Calculated properties

Formula & Symmetry & Theory & Result \\
\hline
Cu2GaTe2S & Cc & r2SCAN & formation energy from the elements -0.35 eV/atom \\
Tl2PbSn & P4mm & r2SCAN+rVV10 & closest Pb–Sn contact distance 3.37 Å; shortest Tl–Tl distance 3.43 Å \\
Mg$_{4}$PdSn$_{2}$ & Cmmm & r2SCAN & imaginary part of the interband dielectric function at 3 eV 14; imaginary part of the interband dielectric function at 5 eV 4.1 \\
Nb$_{3}$RuTa$_{4}$ & P4/mmm & r2SCAN & avg. Bader vol. (Ta) 17.3 Å3; avg. Bader vol. (Nb) 16.7 Å3; avg. Bader vol. (Ru) 19.4 Å3 \\
Cl$_{3}$KMn & Pnma & r2SCAN+U & K 3p PDOS per atom integrated over occupied states 6.0; centre of gravity of the occupied K 3p states with respect to the top of the valence band -12.10 eV; Mn 3d PDOS per atom integrated over occupied states 5.2; centre of gravity of the occupied Mn 3d states with respect to the top of the valence band -2.78 eV; Cl 3p PDOS per atom integrated over occupied states 5.7; centre of gravity of the occupied Cl 3p states with respect to the top of the valence band -2.19 eV \\
AgBa$_{2}$Sn & Fm$\bar{3}$m & r2SCAN & V/N 36.5 Å^3/atom \\
Cu$_{2}$F$_{6}$Pt & C2/c & r2SCAN+U+rVV10 & Cu 3d PDOS per atom integrated over occupied states 9.2; band center ε_3d − E$_{F}$ of occupied Cu states -4.60 eV; Pt 5d PDOS per atom integrated over occupied states 8.1; band center ε_5d − E$_{F}$ of occupied Pt states -3.72 eV; F 2p PDOS per atom integrated over occupied states 5.6; band center ε_2p − E$_{F}$ of occupied F states -5.85 eV \\
C$_{6}$H$_{13}$Cl$_{3}$CoN$_{2}$ & P2$_{1}$ & r2SCAN+rVV10 shifted to the HSE06 gap & long-wavelength index of refraction 1.62; high-frequency relative permittivity 2.63; optical constant n at 589 nm 1.64; zero-frequency electronic birefringence Δn(0) 0.011; 589 nm birefringence 0.012; Abbe no. 63 \\